Computed values

Ca2ZrPt3Ge4 (P-4m2), As at the Ge position (site 2 of 3), 12.5% As doping
functional: LDA
density of states within about 0.4 eV of the Fermi level: 0.427 states/eV per atom